Nb5Mn4Ru (P4/mmm), +2% biaxial strain in the (001) plane by DFT-PBEsol → computed band gap 0.00 eV
Nb7Sn (I4/mmm), +2.4% biaxial strain in the (110) plane, other dimensions held by MACE-MPA-0 (machine-learned potential) → energy relative to the unstrained cell 23.87 meV/atom, mean in-plane stress, positive in tension 8.015 GPa
chalcopyrite CdSiAs2, 1 GPa by DFT-HSE06 → lattice constant a 5.889 Å, lattice constant c 10.89 Å, density 5.108 g/cm³, mean distance to the nearest neighbour 2.424 Å, shortest distance from As to its first shell of neighbours 2.352 Å, longest distance from As to its first shell of neighbours 2.638 Å; vs experimental value: CdSiAs2 (chalcopyrite, I-42d) at ambient pressure: a = 5.884, c = 10.882 Å (298 K), density 5.117 g/cm³ (X-ray)
MnCr2SiSe6 (R3), (0001) biaxial strain, ε = +1% by DFT-HSE06 → largest spin moment on one atom 4.545 μB, energy relative to the unstrained cell 1.810 meV/atom, mean in-plane stress, positive in tension 1.416 GPa
MnSi2 (manganese silicide) (Fm-3m) by DFT (LDA) (remark: doubtful) → volume 12.9 Å³/atom
Mo5Ge3 (molybdenum germanide) (I4/mcm), [001] axis strained uniaxially by -1.5% by DFT-PBEsol → volume 14.7 Å³/atom
Ti-Ni-Cu-Al compound TiNiCuAl (P-3m1) by r2SCAN+rVV10 → formation energy -0.44 eV/atom
Cr8Co6PdPt (P2/m), on the lattice of Ti8Co6PdPt by DFT-r2SCAN → longitudinal speed of sound in a polycrystal 4.549 km/s, transverse speed of sound in a polycrystal 2.666 km/s, elastic Debye temperature 365.0 K
AuCu4 (I4/mmm) by DFT-r2SCAN → volume 12.7 Å³/atom
LaTlS2 (lanthanum thallium sulfide) (R-3m) by DFT-PBEsol → lowest optical phonon at the zone centre (negative if imaginary) 45.81 cm⁻¹, mean electronic relative permittivity 7.267, long-wavelength refractive index (mean over directions) 2.696, birefringence (extraordinary less ordinary index) 0.012
Ba3Sn2O7 (barium tin oxide) (Cmmm), (100) in-plane biaxial strain of -2.4%, no out-of-plane cell relaxation by DFT-r2SCAN → energy relative to the unstrained cell 11.28 meV/atom, mean in-plane stress, positive in tension -4.802 GPa
Cd2Hg2ZnSe5 (I-4m2), -2% uniaxial strain along [001] by DFT-PBEsol → volume 27.2 Å³/atom
La-Ag-Cd compound La5Ag4Cd (P4/mmm), (001) biaxial strain, ε = +2% by LAK → density of states within about 0.2 eV of the Fermi level 0.994 states/eV per atom
Ba3Sr3SnPb2Ge3 (C2) by DFT-r2SCAN → density of states within about 0.4 eV of the Fermi level 0.369 states/eV per atom, shear modulus (Hill average) 21.42 GPa, Young's modulus (Hill average) 52.79 GPa, Poisson's ratio (Hill average) 0.233, longitudinal speed of sound in a polycrystal 3.300 km/s, transverse speed of sound in a polycrystal 1.948 km/s
NaLiZnS2 (sodium lithium zinc sulfide) (P3m1) by DFT-HSE06 → volume 18.4 Å³/atom
NbSe2Cl2, sheet, uniaxial strain of +1% in the sheet plane, transverse to the shortest primitive vector by DFT-PBEsol → energy relative to the unstrained cell 0.547 meV/atom, uniaxial stress, positive in tension 0.477 N/m
KTlCdSnSe4 (I222) by DFT-r2SCAN → volume 28.8 Å³/atom
Ni4AgAl5 (P4/mmm) by DFT-PBEsol → formation energy -0.57 eV/atom
Fe-Co-Ni compound Fe4CoNi2 (Fmm2), (001) biaxial strain, ε = +1% by PBEsol+DMFT → computed band gap 0.00 eV
AsGaO2S (P4mm) by DFT-HSE06 → computed band gap 1.75 eV
W-Nb compound W3Nb (Cmcm) by PET-OMat-S (machine-learned potential) → volume 16.6 Å³/atom
trigonal Se (P3121) by DFT (LDA) (remark: doubtful: it relaxed to a cell whose proportions differ from the given one's by over 8%) → shear modulus (Hill average) 26.30 GPa, Young's modulus (Hill average) 64.86 GPa, Poisson's ratio (Hill average) 0.233; vs experimental value: shear modulus 9 GPa, Young's modulus 24 GPa, Poisson's ratio 0.27 (trigonal, isotropic value calculated from elastic data)
Mn2Fe3Pt5 (P4/mmm) by MACE-MPA-0 (machine-learned potential) (remark: not the ground state) → shear modulus (Hill average) 83.32 GPa, Young's modulus (Hill average) 219.4 GPa, elastic constant C11 301.7 GPa, elastic constant C12 110.6 GPa, elastic constant C13 173.0 GPa, elastic constant C33 285.8 GPa
Zr8Pt4Zn3Hg (Immm) by MACE-MPA-0 (machine-learned potential) → volume 19.1 Å³/atom
Y-Ru-In compound Y3Ru2In (P4/mmm) by PBEsol+DMFT → largest lasting moment of a d shell in the paramagnet 0.045 μB, largest instantaneous moment of a d shell 1.458 μB, mass enhancement of the quasiparticles 1.077
Ti-Cu-Ni compound Ti4CuNi (P4/mmm), 2 GPa by HISS → density of states within about 0.2 eV of the Fermi level 0.469 states/eV per atom
Pt-Sn compound Pt5Sn2 (P4/mmm) by SG4 → lowest optical phonon at the zone centre (negative if imaginary) 71.58 cm⁻¹
Sn3NbS3Se5 (P3m1) by v2-sregTM → density of states within about 0.4 eV of the Fermi level 0.218 states/eV per atom
KCdPS4 (I-4) by DFT-HSE06 → mean electron effective mass 0.58 m_e
Hf2VTiO8 (C222) by DFT-r2SCAN → density of states within about 0.4 eV of the Fermi level 0.263 states/eV per atom, spin polarisation near the Fermi level 99.49 %, largest spin moment on one atom 1.014 μB
C11H6ClO3P (P-1) by rVV10 (remark: without LO-TO splitting) → highest zone-center phonon frequency 3179 cm-1
HMnOI (Pmc21), (010) in-plane biaxial strain of -3%, no out-of-plane cell relaxation by DFT-r2SCAN → mean distance to the nearest neighbour 1.731 Å, shortest distance from I to its first shell of neighbours 2.759 Å, longest distance from I to its first shell of neighbours 3.002 Å